Computed values

Si-I, under 6 GPa by DFT (PBEsol) -> Poisson's ratio (Hill average) 0.275, longitudinal speed of sound in a polycrystal 9.048 km/s, transverse speed of sound in a polycrystal 5.038 km/s, elastic Debye temperature 626.7 K [experiment: Si (Fd-3m) at ambient pressure: longitudinal speed of sound 8.49 km/s (typical value), transverse speed of sound 5.84 km/s (approximate); Si (cubic, Fd-3m) at ambient pressure: Debye temperature 645 K (single crystal); Si (diamond, Fd-3m) at ambient pressure: Poisson's ratio 0.27 (single crystal, 300 K)]
rock-salt CsCl (space group Fm-3m) by DFT (PBEsol) -> Poisson's ratio (Hill average) 0.304, longitudinal speed of sound in a polycrystal 2.658 km/s, transverse speed of sound in a polycrystal 1.411 km/s, elastic Debye temperature 136.1 K [experiment: CsCl (CsCl structure, Pm-3m): longitudinal speed of sound 2.839 km/s (polycrystal, derived from elastic constants and density, VRH average), transverse speed of sound 1.585 km/s (polycrystal, derived from elastic constants and density, VRH average), Debye temperature 159 K (298 K, from elastic constants); CsCl (Pm-3m): Poisson's ratio 0.27]
ZnO (space group F-43m), at 6 GPa by DFT (PBEsol) -> Poisson's ratio (Hill average) 0.409, longitudinal speed of sound in a polycrystal 6.047 km/s, transverse speed of sound in a polycrystal 2.368 km/s, elastic Debye temperature 355.6 K [experiment: ZnO (P63mc) at ambient pressure: Poisson's ratio 0.36 (polycrystal, 298 K); ZnO (hexagonal, point group 6mm, P63mc) at ambient pressure: longitudinal speed of sound 6400 m/s (single crystal, extensional mode); ZnO (wurtzite, P63mc) at ambient pressure: transverse speed of sound 2945 m/s, Debye temperature 416 K (extrapolated to 0 K)]
MgTe (space group Fm-3m) by DFT (PBE) -> Poisson's ratio (Hill average) 0.225, longitudinal speed of sound in a polycrystal 4.312 km/s, transverse speed of sound in a polycrystal 2.568 km/s, elastic Debye temperature 283.3 K
rock-salt CaSe (space group Fm-3m) by DFT (PBEsol) -> Poisson's ratio (Hill average) 0.228, longitudinal speed of sound in a polycrystal 5.021 km/s, transverse speed of sound in a polycrystal 2.982 km/s, elastic Debye temperature 334.6 K
rock-salt BaS (space group Fm-3m), at 1.5 GPa by DFT (PBEsol) -> Poisson's ratio (Hill average) 0.282, longitudinal speed of sound in a polycrystal 4.427 km/s, transverse speed of sound in a polycrystal 2.439 km/s, elastic Debye temperature 258.2 K
MgZnO2 (space group P-4m2), +1.6% biaxial strain in the (100) plane by DFT (PBEsol) -> Poisson's ratio (Hill average) 0.342, longitudinal speed of sound in a polycrystal 6.555 km/s, transverse speed of sound in a polycrystal 3.211 km/s, elastic Debye temperature 468.7 K
C2 Si1 Ti1 (space group P3m1), ε_[11-20] = +1.5%, uniaxial by DFT (PBEsol) -> Poisson's ratio (Hill average) 0.305, longitudinal speed of sound in a polycrystal 8.738 km/s, transverse speed of sound in a polycrystal 4.629 km/s, elastic Debye temperature 682.2 K